Simulation summary

Sc2CuAl3 (space group R-3m) by r2SCAN (remark: the magnetic order is undecided) => net magnetic moment μ 0.00 μ_B/atom
body-centered cubic Nb(110) on face-centered cubic Rh(111), lattice match 3 by r2SCAN+rVV10 => interfacial work of separation 5.64 J/m^2, minimum interfacial distance 2.43 Å, V_CPD -0.481 eV
Pt on top of GaSb(001) by r2SCAN => γ_int -1.38 J/m^2
La2Ir2Si (space group C2/c, #15) by r2SCAN => formation energy -0.92 eV atom⁻¹
MgZn3Te4 (space group I-42m, #121) by r2SCAN => net magnetic moment μ 0.00 μ_B/atom
film of rhombohedral KHoS2(10-11) on cubic La2O3(110) by r2SCAN+rVV10 with HSE06 band edges (remark: 4f levels left out) => valence band offset of the film with respect to the substrate 1.48 eV, conduction band offset of the film with respect to the substrate -0.246 eV
film of cubic perovskite RbCaF3(110) on cubic ZnS(110) by r2SCAN+rVV10 with HSE06 band edges => valence band offset of the film with respect to the substrate -4.22 eV, conduction band offset of the film with respect to the substrate 1.09 eV
tetragonal BiOI(001) on cubic SrTiO3(100), lattice match 2 by r2SCAN+rVV10 => interfacial work of separation 0.318 J/m^2, minimum interfacial distance 3.28 Å, interface dipole -0.151 eV
1L-WSe2/1L-HfS3 by r2SCAN+rVV10 => interlayer adhesion energy 17.7 meV/Å^2, interfacial distance 3.46 Å, interface dipole -0.00978 eV
P213 CoSi(100) on Fm-3m MnO(100) by r2SCAN+rVV10 => minimum interfacial distance 1.89 Å, interface dipole 1.68 eV
tetragonal Sr2TiO4(001) on monoclinic HfSe3(001) by r2SCAN+rVV10 => interfacial work of separation 0.376 J/m^2, minimum interfacial distance 3.28 Å, interface dipole -0.560 eV
Fm-3m Pd(100) on Fd-3m ZnAl2S4(100) by r2SCAN+rVV10 => minimum interfacial distance 2.18 Å, interface dipole -0.505 eV